According to PET-OMAD-S (machine-learned potential), the neutral point defect Pd$_{Rh}$ in Rh$_{2}$Pd$_{7}$ in P$\bar{3}$1m, trigonal (supercell of 27 atoms, under palladium-rich conditions) has an energy of formation of 0.10 eV.

At the LDA level, the neutral point defect V$_{Li}$ in antifluorite dilithium sulfide in Fm$\bar{3}$m, cubic (supercell of 48 atoms, under sulfur-rich conditions) (remark: doubtful: it includes the strain energy of another functional's geometry) shows an energy of formation of 1.32 eV.

According to PBEsol+D3, a neutral P vacancy (site 3 of 5) in In2Al3P5 in Cm (30-atom cell, from the pure elements) (remark: doubtful: it includes the strain energy of another functional's geometry) has an energy of formation of 2.71 eV.

According to LDA, the neutral point defect V$_{Ti}$ (site 1 of 2) in Ti$_{3}$InS$_{6}$ in R$\bar{3}$, rhombohedral (40-atom supercell, elemental reference states) (remark: doubtful: it includes the strain energy of another functional's geometry) has an energy of formation of 5.39 eV.

At the HSE06 level, the neutral point defect He$_{i}$ in YRuGa$_{5}$ in P4/mmm, tetragonal (28-atom supercell, elemental reference states) (remark: doubtful: it includes the strain energy of another functional's geometry) shows an energy of formation of 1.14 eV.

According to LDA, a neutral Sc vacancy in Mg3ScNi4 in P4/mmm (32-atom cell, from the pure elements) (remark: doubtful: it includes the strain energy of another functional's geometry) has an energy of formation of 4.09 eV.

At the r2SCAN level, the neutral point defect V$_{Ni}$ in NiZrF$_{6}$ in R$\bar{3}$, rhombohedral (32-atom supercell, elemental reference states) (remark: doubtful: two programs disagree under PBEsol) shows an energy of formation of 7.96 eV.

At the r2SCAN+SOC level, a neutral Ge vacancy in HfGe3Si2N8 in R3m (28-atom cell, from the pure elements) (remark: doubtful: it includes the strain energy of another functional's geometry) shows an energy of formation of 4.37 eV.

At the HSE06 level, the neutral point defect O$_{i}$ in ordered In$_{0.875}$Ga$_{0.125}$As$_{0.75}$Sb$_{0.25}$ in Pm, monoclinic (32-atom supercell, elemental reference states) (remark: doubtful: it includes the strain energy of another functional's geometry) shows an energy of formation of -1.07 eV.

According to SOGGA11, the neutral point defect V$_{Mg}$ (site 2 of 3) in Ba$_{2}$Mg$_{4}$GaSn$_{3}$ in P$\bar{4}$m2, tetragonal (30-atom supercell, elemental reference states) (remark: doubtful: it includes the strain energy of another functional's geometry) has an energy of formation of 2.21 eV.

According to PBEsol, a neutral La vacancy (8-fold site) in La3Au8Al3 in P-1 (28-atom cell, from the pure elements) has an energy of formation of 3.51 eV.

According to SevenNet-0 (machine-learned potential), the neutral point defect V$_{Se}$ (site 1 of 5) in Zr$_{4}$SnSe$_{5}$Te$_{5}$ in P3m1, trigonal (45-atom supercell, elemental reference states) (remark: doubtful: it includes the strain energy of another functional's geometry) has an energy of formation of 2.64 eV.

According to r2SCAN, the neutral point defect V$_{C}$ (site 5 of 5) in Si$_{8}$C$_{7}$Ge in Pmm2, orthorhombic (64-atom supercell, elemental reference states) has an energy of formation of 4.32 eV.

According to AM05, the neutral point defect V$_{Ti}$ (site 1 of 2) in Ti$_{2}$PdSi$_{2}$ in C2/m, monoclinic (30-atom supercell, elemental reference states) (remark: doubtful: it includes the strain energy of another functional's geometry) has an energy of formation of 2.96 eV.

At the HSE06 level, a neutral Ga vacancy (11-fold site) in ScIr2Ga4 in R-3m (49-atom cell, from the pure elements) (remark: doubtful: it includes the strain energy of another functional's geometry) shows an energy of formation of 1.87 eV.

According to PBEsol, a neutral Li vacancy in Li2VF6 in P42/mnm (36-atom cell, from the pure elements) has an energy of formation of 3.80 eV.